[GGA-PBEsol] Zn4BeSe5 (I-4): mean electron effective mass = 0.12 electron masses
[rVV10] Sn4H6Cl10Si4 (P-1) (remark: doubtful): mean electron effective mass = 0.82 electron masses
[SCAN] AlAuSiSe4 (I-4): mean electron effective mass = 0.18 electron masses
[LAK] AlLiSiGeO6 (P2), +1% biaxial strain in the (010) plane (remark: doubtful: the cell isn't fully relaxed): mean electron effective mass = 0.51 electron masses
[vdW-DF-C09] Ga2In2SSe3 (Pm), -3.6% biaxial strain in the (001) plane: mean electron effective mass = 0.19 electron masses
[LDA] SiC (P3m1), -1% uniaxial strain along [1-100]: mean electron effective mass = 0.35 electron masses [measured: unstrained SiC (phase not stated): electron mass = 0.6 m_e]
[M06-SX] NiAs-type MgTe: mean electron effective mass = 0.27 electron masses
[r²SCAN] Nb2PdO6 (C2/m) (remark: doubtful): mean electron effective mass = 1.68 electron masses
[r2SCAN+D3(BJ)] C4H8CuN2O4 (P21/c), at 2 GPa (remark: doubtful): mean electron effective mass = 4.60 electron masses
[GGA-PBEsol] Ba2BiTaO6 (Amm2) (remark: doubtful): mean electron effective mass = 7.43 electron masses
[HSE] baddeleyite-type TaNO, at 10 GPa: mean electron effective mass = 0.78 electron masses
[GGA-PBEsol] AlSc4SiNO8 (P21/c) (remark: doubtful): mean electron effective mass = 5.67 electron masses
[r2SCAN+D3(BJ)] C8H18N4O6 (P21/c), at 0.5 GPa (remark: doubtful): mean electron effective mass = 4.43 electron masses
[LDA] C4Cl3CoO4Si (R3), at 3 GPa: mean electron effective mass = 5.82 electron masses
[GGA-PBEsol] MnAg2MgO4 (P2/m) (remark: doubtful: the gap is so narrow that the bands may be inverted): mean electron effective mass = 1.14 electron masses
[r²SCAN] ordered Ga0.4Al0.6P (R3m), +3.6% uniaxial strain along [11-20], other dimensions held: mean electron effective mass = 0.36 electron masses
[r²SCAN] CaSrTeO5 (Cm): mean electron effective mass = 0.58 electron masses
[MGGAC] CsPbCoH6 (Cm) (remark: doubtful): mean electron effective mass = 1.04 electron masses
[SOGGA] C46H26Br6N8O12 (P-1), at 1 GPa (remark: doubtful): mean electron effective mass = 5.57 electron masses
[r²SCAN] Y2C3N6 (C2/m), +1.2% biaxial strain in the (001) plane: mean electron effective mass = 0.79 electron masses
[r2SCAN+SOC] BiNdO2Te (P21/m): mean electron effective mass = 1.12 electron masses
[r2SCAN+rVV10] ordered Sn0.625Ge0.375O (P4mm): mean electron effective mass = 0.26 electron masses
[r²SCAN] AgLi3Sr4Te4F4 (I-42m), -3% uniaxial strain along [110], other dimensions held: mean electron effective mass = 0.37 electron masses
[r²SCAN] CdZnMg4O6 (C2): mean electron effective mass = 0.31 electron masses
[LDA] NbGaO4 (C2/m), +0.75% uniaxial strain along [100]: mean electron effective mass = 1.78 electron masses
[GGA-PBEsol] Zn2BeMgSe4 (Aem2): mean electron effective mass = 0.15 electron masses
[GGA-PBEsol] Ti2ScNaO6 (R3), on the lattice of NaScPb2O6 (remark: doubtful): mean electron effective mass = 2.78 electron masses
[LDA] SnPt2Se6 (C2/m), +1% uniaxial strain along [010], other dimensions held (remark: doubtful: a control may not isolate what it is meant to, or may not be quite as described): mean electron effective mass = 0.38 electron masses
[GGA-PBEsol] C3H9Br2ISe (C2/c) (remark: doubtful): mean electron effective mass = 3.75 electron masses
[rVV10] C6H3Cl3 (C2/c), -2.4% biaxial strain in the (001) plane, other dimensions held (remark: doubtful): mean electron effective mass = 2.58 electron masses
[r2SCAN+D3(BJ)] N3Cl (Cmc21): mean electron effective mass = 1.56 electron masses
[r2SCAN+D3(BJ)] C4H3N3 (Pc), +4.5% uniaxial strain along [001], other dimensions held: mean electron effective mass = 3.63 electron masses